Calculated properties

an O vacancy in amorphous InGaZnO4 of low density (5.53 g/cm³), 168-atom sample no. 4
functional: r2SCAN
remark: a learned potential made the glass; not checked against measurements; the RPA puts such levels lower in energy; corrected for the glass's own relaxation
energy of the conduction band minimum relative to the (+2/0) transition level, between each charge state's most favourable site: -0.05 eV